Simulation summary

PET-OMat-S (machine-learned potential) predicts that orthorhombic TaMnFe intermetallic (space group Imma) has a ΘD (elastic) of 346.6 K.
EAM (force field) gives orthorhombic CoNiFe₂ intermetallic (space group Imm2) a ΘD (elastic) of 340.8 K.
PET-OMAD-S (machine-learned potential) predicts that monoclinic AgAl₂S₃Br (space group Cm) has a ΘD (elastic) of 250.8 K.
r²SCAN predicts that MgAsP (space group C222) (2 + 2 superlattice) has a ΘD (elastic) of 314.0 K.
PET-OMat-S (machine-learned potential) predicts that HfZrNi2Cu2Al2 (space group P3m1) (1 + 1 superlattice) has a ΘD (elastic) of 383.5 K.
SevenNet-0 (machine-learned potential) gives tetragonal Ti₂TaNbBi₂ intermetallic (space group P4mm) ((1,1) superlattice) a ΘD (elastic) of 226.9 K.
PBEsol gives monoclinic MgHfZr intermetallic (space group P2/m) ((1,1) superlattice) a ΘD (elastic) of 299.6 K.
EAM (force field) predicts that Fe3Pd2Pt2Ni (space group I4mm) (1 + 1 superlattice) has a ΘD (elastic) of 291.3 K.
PET-OMat-S (machine-learned potential) predicts that orthorhombic TaVNi₆ intermetallic (space group Pmm2) ((1,1) superlattice) has a ΘD (elastic) of 427.3 K.
PET-OMat-S (machine-learned potential) gives orthorhombic Ba₄Hg₃Ga intermetallic (space group Pmm2) a ΘD (elastic) of 95.68 K.
PBEsol gives VMoGe4 (space group Cmmm) (1 + 1 superlattice) a ΘD (elastic) of 528.8 K.
PBEsol predicts that RhPtAg (space group P2/m) (1 + 1 superlattice) has a ΘD (elastic) of 309.9 K.
PBEsol gives rhombohedral Hf₂Au₂InGa intermetallic (space group R3m) ((1,1) superlattice) a ΘD (elastic) of 258.6 K.
PET-OMat-S (machine-learned potential) predicts that tetragonal calcium platinum rhodium silicide Ca₂PtRhSi₂ (space group P4̄m2) ((1,1) superlattice) has a ΘD (elastic) of 325.2 K.
PBEsol gives orthorhombic vanadium tungsten boride VWB₄ (space group Pmma) ((2,2) superlattice) a ΘD (elastic) of 740.3 K.
SevenNet-0 (machine-learned potential) predicts that monoclinic Al₆N₃P₂As (space group Pm) has a ΘD (elastic) of 470.9 K.
PET-OMat-S (machine-learned potential) predicts that orthorhombic HfZrTi₂Ir₂ intermetallic (space group Imm2) ((1,1) superlattice) has a ΘD (elastic) of 322.4 K.
BLYP+U predicts that trigonal ordered Mg₀.₅Zn₀.₅S (space group P3m1) ((3,3) superlattice) has a ΘD (elastic) of 355.7 K.
SevenNet-l3i5 (machine-learned potential) gives Sr2AlInSn3 (space group Cm) (1 + 1 superlattice) a ΘD (elastic) of 140.7 K.
r²SCAN predicts that monoclinic SrCaGe₂N₂ (space group P2₁/m) ((2,2) superlattice) has a ΘD (elastic) of 394.6 K.
PBEsol predicts that TiIrRh (space group P2/c) (2 + 2 superlattice) has a ΘD (elastic) of 434.8 K.
HSE06 gives AlGaN2 (space group P3m1) (3 + 3 superlattice) a ΘD (elastic) of 760.9 K.
PBEsol predicts that tetragonal AuAlSn intermetallic (space group P4₂/mmc) ((1,1) superlattice) has a ΘD (elastic) of 163.3 K.
PBEsol gives V2Rh (space group C2/m) a ΘD (elastic) of 436.2 K.
PET-MAD-S 1.6 (machine-learned potential) predicts that orthorhombic Rb₂Cu₂SSe (space group Amm2) has a ΘD (elastic) of 164.4 K.
PET-OMAD-S (machine-learned potential) predicts that monoclinic Sr₂Li₂BiSbTe₆ (space group Pm) ((1,1) superlattice) has a ΘD (elastic) of 174.1 K.
PET-OMat-S (machine-learned potential) gives tetragonal strontium magnesium tin germanide SrMg₂SnGe (space group I4mm) ((1,1) superlattice) a ΘD (elastic) of 256.7 K.
PET-MAD-S 1.6 (machine-learned potential) gives trigonal FrKAgAuTe₂ (space group P3m1) ((1,1) superlattice) a ΘD (elastic) of 120.2 K.
MACE-MPA-0 (machine-learned potential) gives orthorhombic lanthanum scandium phosphide LaSc₃P₄ (space group Cmmm) a ΘD (elastic) of 462.1 K.
PET-OMat-S (machine-learned potential) predicts that tetragonal ordered Si₀.₅Ge₀.₅S₂ (space group I4̄) ((1,1) superlattice) has a ΘD (elastic) of 278.9 K.
PET-OMat-S (machine-learned potential) predicts that orthorhombic manganese cobalt nickel silicide Mn₂CoNiSi₂ (space group Pmc2₁) ((1,1) superlattice) has a ΘD (elastic) of 519.2 K.
PET-OMat-S (machine-learned potential) predicts that monoclinic Sn₃Pb₃SeSTe₄ (space group Pm) ((1,1) superlattice) has a ΘD (elastic) of 156.5 K.